BaIn2O4 (space group I4_1/amd, No. 141) / SevenNet-l3i5 (machine-learned potential) / shear modulus (Hill average) 23.64 GPa / Young's modulus (Hill average) 66.02 GPa / Poisson's ratio (Hill average) 0.396 / longitudinal speed of sound in a polycrystal 4.765 km/s / transverse speed of sound in a polycrystal 1.974 km/s / elastic Debye temperature 259.4 K
Mg4S2SeTe (space group Cm) / TPSSh / calculated band gap 2.82 eV
Ba3P2Se8 (space group R-3m, No. 166) / r²SCAN+D3(BJ)-ATM (remark: without LO-TO splitting) / highest zone-center phonon frequency 448 cm-1
Ta2Ru (space group I4/mmm) / HSE / volume 16.3 Å³/atom
SnBrI3 (space group P2_1, No. 4), at 4 GPa / rVV10 / calculated band gap 0.85 eV
Sc5GaN6 (space group Cm, No. 8) / r²SCAN+D3(BJ)-ATM (remark: doubtful: it includes the strain energy of another functional's geometry) / energy of mixing from GaN and ScN in the F-43m structure 38.90 meV/atom
MgZn (space group Cmcm) / HSE / calculated band gap 0.00 eV; vs measured: MgZn (phase not stated): band gap = 0 eV (metallic, no gap)
Mg5ZnO6 (space group P-4m2, No. 115) / PBEsol+D3(BJ)+U / volume 14.0 Å³/atom
TaAu4 (space group I4/m, No. 87) / PET-OMat-S (machine-learned potential) / shear modulus (Hill average) 29.97 GPa / Young's modulus (Hill average) 84.60 GPa / elastic constant C11 196.1 GPa / elastic constant C12 146.4 GPa / elastic constant C13 145.1 GPa / elastic constant C33 171.6 GPa
Sc2AsTe (space group R-3m, No. 166) / r²SCAN / formation energy -1.53 eV/atom
ScZn2Al3 (space group P6/mmm, No. 191) / GGA-PBEsol / formation energy -0.12 eV/atom
TiRuAs (space group P-62m, No. 189) / r²SCAN / volume 14.9 Å³/atom
calcium metavanadate (space group C2/m, No. 12), +1% uniaxial strain along [001], other dimensions held / GGA-PBEsol / long-wavelength refractive index (mean over directions) 1.962
Be2STe (space group I-42d, No. 122), +1.2% biaxial strain in the (001) plane / r²SCAN / energy relative to the unstrained cell 2.186 meV/atom / mean in-plane stress, positive in tension 1.575 GPa
K2Au2ICl3 (space group Cm, No. 8) / r²SCAN (remark: doubtful: the cell and its end members may not have kept one structure) / energy of mixing from KAuCl2 and KAuI2 in the R-3m structure -8.522 meV/atom
TaPt6Si4 (space group P-6m2) / GGA-PBEsol / volume 14.9 Å³/atom